First-principles data

We ran DFT-r2SCAN on a Zn atom (neighbours O at 1.97, 2.00, 2.05, 2.08 and 2.15 Å; nearest metal Zn at 2.78 Å; 4.03 Å from the defect) at interstitial H (charge 0; as H on metal; nearest metals Zn at 1.7 Å, Zn at 1.7 Å, Zn at 2.6 Å, Zn at 3.3 Å and Ga at 3.4 Å) in amorphous oxide with a metal composition of In:Ga:Zn = 1:3:6 (remark: a learned potential made the glass; the structure isn't a minimum in HSE06; the isotropic part lacks core polarization; this form is never the stable one in HSE06) and found that its isotropic value of the ⁶⁷Zn hyperfine A tensor is -17.5 MHz, its ⁶⁷Zn HFC tensor principal value of least magnitude is -15.7 MHz, its intermediate-magnitude ⁶⁷Zn A-tensor principal component is -16.1 MHz and its largest-magnitude principal value of the ⁶⁷Zn hyperfine tensor is -20.6 MHz.